Within r2SCAN, RaGaH5 (P21) is found to have a b-axis hole mass m<sub>h</sub>,b of 1.1 m_e, a hole effective mass at 16 degrees from the direction perpendicular to the bc plane of 1.5 m_e and a valence-band hole effective mass at an angle of 16° to c of 7.3 m_e. tetragonal NdTbCu<sub>2</sub>O<sub>2</sub>Se<sub>2</sub> (P4mm) was studied in r2SCAN, where its valence-band hole effective mass within the ab plane equals 0.66 m_e and its effective mass of holes in the c direction equals 3.3 m_e. K2Cu2NpS4 (C2/m) was studied in r2SCAN, where its b-axis hole mass m<sub>h</sub>,b equals 0.44 m_e and its hole mass along the a-axis equals 2.5 m_e. monoclinic CsLiHgBr<sub>4</sub> (P2<sub>1</sub>/m) was studied in r2SCAN+rVV10, where its b-axis hole mass m<sub>h</sub>,b equals 0.48 m_e, its effective hole mass along a direction 2° from the a axis equals 3.7 m_e and its hole effective mass at 2° from the normal to the ab plane equals 49 m_e. triclinic C<sub>8</sub>H<sub>18</sub>N<sub>2</sub>S (P-1) was studied in r2SCAN+rVV10, where its m<sub>h</sub>* at 14° from [111] equals 16 m_e and its hole mass 18° off the (010) normal equals 30 m_e. rhombohedral Li<sub>7</sub>NpSe<sub>6</sub> (R3) was studied in r2SCAN, where its valence-band hole effective mass within the ab plane equals 6.2 m_e and its effective mass of holes in the c direction equals 1.3 m_e. Within r2SCAN+U, monoclinic Ac<sub>2</sub>ScCrO<sub>6</sub> (P2<sub>1</sub>/c) is found to have a hole effective mass perpendicular to the ab plane of 3.4 m_e, a b-axis hole mass m<sub>h</sub>,b of 6.8 m_e and a hole mass along the a-axis of 6.8 m_e. orthorhombic CsBa<sub>2</sub>(N<sub>3</sub>)<sub>5</sub> (Pnma) was studied in r2SCAN, where its b-axis hole mass m<sub>h</sub>,b equals 6.8 m_e, its hole mass along the a-axis equals 7.4 m_e and its effective mass of holes in the c direction equals 9.9 m_e. Within r2SCAN+rVV10, triclinic C<sub>20</sub>H<sub>32</sub>CoN<sub>6</sub>O<sub>12</sub> (P-1) is found to have an effective hole mass along a direction 12 degrees from the crystallographic b axis of 32 m_e. Mn(CO3)2 (R-3) was studied in r2SCAN+U+rVV10, where its valence-band hole effective mass within the ab plane equals 2.1 m_e and its effective mass of holes in the c direction equals 39 m_e. orthorhombic K<sub>5</sub>TaO<sub>4</sub>Cl<sub>2</sub> (Amm2) was studied in r2SCAN, where its effective mass of holes in the c direction equals 1.9 m_e and its hole mass along the a-axis equals 12 m_e. tetragonal Rb<sub>2</sub>NaHoCl<sub>6</sub> (I4/m) was studied in r2SCAN+rVV10, where its valence-band hole effective mass within the ab plane equals 4.9 m_e and its effective mass of holes in the c direction equals 2.0 m_e.